Computed values

According to r²SCAN, the (110) surface of L12 TiIr3 [Pm-3m] (ending in TiIr over 2 Ir) has a work function of 4.25 eV. According to r²SCAN, the (100) surface of CuAgGa4 [P4/mmm] (ending in half a plane of CuGa2 over AgGa2) has a work function of 4.48 eV. According to r2SCAN+rVV10, the (10-2) BaBi2 surface [P21/m, No. 11] (outermost layer Bi, subsurface BaBi) has a work function of 3.19 eV. According to r²SCAN, the (0001) YCo3B2 surface [P6/mmm, No. 191] (outermost layer half a layer of Co, subsurface YB2) has a work function of 3.92 eV. At the r²SCAN level, the (10-11) BaZnGe surface [P63/mmc, No. 194] (outermost layer Zn, subsurface Ge) shows a work function of 3.44 eV. According to r²SCAN, the (110) Sc2FeRh5B2 surface [P4/mbm, No. 127] (outermost layer half a layer of Fe, subsurface ScRh2) has a work function of 4.05 eV. At the r²SCAN level, the (001) Sr3GaAlSn2 surface [Imm2, No. 44] (outermost layer Sr, subsurface Sn) shows a work function of 2.11 eV. According to r²SCAN, the (101) ScZr6In surface [P4/mmm, No. 123] (outermost layer 2 Zr, subsurface ZrIn) has a work function of 3.29 eV. At the r²SCAN level, the (101) surface of Zn2InGa2 [I4/mmm] (ending in half a plane of In over Ga) shows a work function of 4.29 eV. According to r²SCAN, the (100) Sr2Pd2Ge surface [Fdd2, No. 43] (outermost layer half a layer of Ge, subsurface SrPd, SrPd, Ge and SrPd) has a work function of 2.95 eV. At the r²SCAN level, the (0001) surface of Sc4Ni2IrCu [R-3m] (ending in half a plane of Cu over Sc) shows a work function of 3.23 eV. According to r²SCAN, the (001) surface of YMg5Rh6 [Cmmm] (ending in half a plane of YMg2 over 3 Rh) has a work function of 3.07 eV. At the r²SCAN level, the (110) Y6Al2O surface [Fm-3m, No. 225] (outermost layer half a layer of Y, subsurface Y2Al2O) shows a work function of 3.14 eV. According to r²SCAN, the (011) La3Ni3Si7 surface [Amm2, No. 38] (outermost layer La, subsurface Si, Ni, Si, La, Si and Ni) has a work function of 2.88 eV. According to r²SCAN, the (100) Sr6Mg23 surface [Fm-3m, No. 225] (outermost layer half a layer of Mg, subsurface Sr4Mg3) has a work function of 3.26 eV. At the r²SCAN level, the (10-11) Ca3Ni7B2 surface [R-3m, No. 166] (outermost layer Ca, subsurface Ni, Ca and B) shows a work function of 2.82 eV. According to r²SCAN, the (101) surface of Pt4Zn3Al [I4/mmm] (ending in half a plane of Pt over Zn, Pt and Al) has a work function of 4.82 eV. According to r2SCAN+rVV10, the (001) Hg3Bi4Sb2 surface [P-1, No. 2] (outermost layer Sb, subsurface Hg2Bi3) has a work function of 4.09 eV. At the r²SCAN level, the (011) Ti6Ge5 surface [Ibam, No. 72] (outermost layer Ge, subsurface Ge and Ti) shows a work function of 4.19 eV. According to r²SCAN, the (001) Zr8Pd3Zn surface [P4/mmm, No. 123] (outermost layer Zr, subsurface Zr, Pd, Zr, Zr, Pd, Zr, Zr and Pd) has a work function of 3.66 eV. According to r²SCAN, the (010) Lu2Ni3B6 surface [Cmmm, No. 65] (outermost layer 2 B, subsurface Ni3B2) has a work function of 5.15 eV. According to r²SCAN, the (10-10) PrCuCd surface [P-62m, No. 189] (outermost layer Pr, subsurface Cu) has a work function of 2.94 eV. At the r²SCAN level, the (01-12) surface of SmAu3Al7 [R-3c] (ending in Al over Al and AuAl) shows a work function of 4.00 eV. At the r²SCAN level, the (010) surface of PdAu4In2 [Cmmm] (ending in PdIn2 over 4 Au) shows a work function of 4.22 eV.